Simulation summary

compound	space group	functional	result	experimental value
SrGa2O4	Ama2, no. 40	DFT-HSE06	calculated smallest direct band-gap energy Eg,dir 4.52 eV; calculated band gap with SOC 4.52 eV	SrGa2O4 (phase not stated): optical gap = 4.7 eV (optical absorption)
Nb2V3Mo	R-3m, no. 166	DFT-r2SCAN	absorptive part of the interband relative permittivity at 0.5 eV 57; absorptive part of the interband relative permittivity at 0.75 eV 43; absorptive part of the interband relative permittivity at 1 eV 40; absorptive part of the interband relative permittivity at 1.25 eV 44; absorptive part of the interband relative permittivity at 1.5 eV 47; absorptive part of the interband relative permittivity at 2 eV 37	-
Mg6MnO8	Fm-3m	r2SCAN+U	hydrostatic pressure coefficient of the energy gap 13.3 meV/GPa; calculated V(dE_g/dV) -2.02 eV; calculated direct-gap volume deformation potential aV -2.41 eV; log-log slope of magnetic moment versus volume 0.22; bulk modulus 152 GPa	-
HfPt6Cu	P4/mmm, no. 123	DFT-r2SCAN	small-sphere absorption in water over the 400–700 nm range 10 μm²/μm³; small-sphere absorption in water over the 700–1350 nm range 4.8 μm²/μm³	-
Ca6Co3ScO12	C2, no. 5	r2SCAN+U	shear modulus μ 77.7 GPa; Young's modulus of elasticity 197 GPa; Poisson's ratio 0.27; crystallographic density Dx 4.35 g cm⁻³; bulk modulus 142 GPa; Ranganathan–Ostoja-Starzewski anisotropy index 0.31	-
C18H12F4I2N2	P-1, no. 2	r2SCAN+rVV10	nitrogen electric field gradient (Vzz) -7.96 ×10²¹ V/m²; EFG asymmetry parameter η at the N site 0.24; magnitude of CQ(N) 3.93 MHz; highest zero-field quadrupole resonance frequency of the N nuclei 3.18 MHz; iodine electric field gradient (Vzz) 134 ×10²¹ V/m²; EFG asymmetry parameter η at the I site 0.07	-
MgCo4B4	P42/nmc, no. 137	DFT-r2SCAN	average volume of magnesium atoms by Bader partitioning 5.2 Å^3; average volume of cobalt atoms by Bader partitioning 10.6 Å^3; average volume of boron atoms by Bader partitioning 8.3 Å^3	-
FrFeVF6	Imma	r2SCAN+U	Curie–Weiss temperature -54 K	-